Calculated properties

| Crystal | System | Functional | Remark | Energy of substitution [eV] |
|---|---|---|---|---|
| Ruddlesden-Popper strontium orthotitanate | Cu_{Ti}, substituted fraction x = 1/5 | MS0 | doubtful: it includes the strain energy of another functional's geometry | 9.62 |